When Zn7S5SeTe [R3m] (+1% uniaxial deformation along [0001]) is calculated with r2SCAN, the strain energy per atom is 0.694 meV per atom and the uniaxial tensile stress (negative in compression) is 1.099 GPa.

When Sr2ZrPt3Sb4 [P-4m2] (-2.4% biaxial strain parallel to (001)) is calculated with LDA+SOC (remark: doubtful), the strain energy per atom is 8.344 meV per atom.

When ZrCo6P4 [P-6m2] (-1.2% biaxial strain parallel to (10-10)) is calculated with PET-OMat-S (machine-learned potential), the strain energy per atom is 4.069 meV per atom and the avg. in-plane stress (+ = tension) is -4.845 GPa.

We ran r²SCAN+D3(BJ) on TaWS2Te2 [P3m1] (-3.6% biaxial strain parallel to (0001)) and found that its strain energy per atom is 27.07 meV per atom and its avg. in-plane stress (+ = tension) is -5.382 GPa.

We ran optPBE-vdW on ilmenite-type MgGeO3 (-1.5% uniaxial deformation along [1-100]) and found that its strain energy per atom is 2.144 meV per atom and its uniaxial tensile stress (negative in compression) is -4.259 GPa.

We ran MACE-MPA-0+D3(BJ) (machine-learned potential) on HfSn3O8 [Cmmm] (-2.25% biaxial strain in the (100) plane, other dimensions held) and found that its strain energy per atom is 20.86 meV per atom and its avg. in-plane stress (+ = tension) is -12.79 GPa.

We ran PET-OMat-S (machine-learned potential) on Hf3IrPdIn3 [P-6] (-1% biaxial strain parallel to (11-20)) and found that its strain energy per atom is 2.116 meV per atom and its avg. in-plane stress (+ = tension) is -1.708 GPa.

When Ti4Mn3Fe [P4/mmm] (+2% biaxial strain parallel to (100)) is calculated with r2SCAN (remark: doubtful), the strain energy per atom is 11.66 meV per atom.

We ran GFN1-xTB (tight binding) on fluorite-type NiSi2 (+1.5% biaxial strain parallel to (001)) and found that its strain energy per atom is -0.103 meV per atom and its avg. in-plane stress (+ = tension) is 0.174 GPa.

We ran PET-OMat-S (machine-learned potential) on TiAl2 [Cmmm] (+1.5% biaxial strain parallel to (100)) and found that its strain energy per atom is 4.147 meV per atom and its avg. in-plane stress (+ = tension) is 2.718 GPa.

When Li10Zn4O9 [P42/nmc] (+0.5% biaxial strain parallel to (001)) is calculated with rigid-ion Morse (force field), the strain energy per atom is 0.156 meV per atom and the avg. in-plane stress (+ = tension) is 0.581 GPa.

When BaZrO3 [I4/mcm] (+4.5% [110]/[001] shear strain) is calculated with rigid-ion Morse (force field) (remark: doubtful), the strain energy per atom is 7.758 meV per atom and the τ is 3.748 GPa.

When UCo2Ge2 [I4/mmm] (+1.6% biaxial strain parallel to (001)) is calculated with SevenNet-l3i5 (machine-learned potential), the strain energy per atom is 3.647 meV per atom and the avg. in-plane stress (+ = tension) is 2.340 GPa.

We ran PET-OMat-S (machine-learned potential) on ε-In2S3 (+1.5% uniaxial deformation along [0001]) and found that its strain energy per atom is 1.220 meV per atom and its uniaxial tensile stress (negative in compression) is 1.154 GPa.

We ran r2SCAN on Mn3Ge [Pm-3m] (+3% uniaxial deformation along [001]) (remark: doubtful) and found that its strain energy per atom is 5.010 meV per atom and its uniaxial tensile stress (negative in compression) is 4.183 GPa.

When ilmenite-type ZnSiO3 (-1% biaxial strain parallel to (10-10)) is calculated with PET-MAD-S 1.6 (machine-learned potential), the strain energy per atom is 2.200 meV per atom and the avg. in-plane stress (+ = tension) is -4.098 GPa.